r2SCAN+rVV10 predicts that a single B adatom on bare CoSi2(111), ending in a Si-Co-Si trilayer has a distance to the nearest Co atom (at the easiest hop's saddle) of 1.85 Å, a height above the clean surface's outermost atom (at the easiest hop's saddle) of 0.64 Å, a Bader charge (at the easiest hop's saddle) of -0.84 e and a magnitude of its Hirshfeld spin moment (at the easiest hop's saddle) of 0.00 μB.
RPBE predicts that a single Pt adatom on Co(0001) with both in-plane lattice constants reduced by 1.5% has a distance to the nearest Co atom (at the easiest hop's saddle) of 2.40 Å, a height above the clean surface's outermost atom (at the easiest hop's saddle) of 1.98 Å, a Bader charge (at the easiest hop's saddle) of -0.48 e and a magnitude of its Hirshfeld spin moment (at the easiest hop's saddle) of 0.54 μB.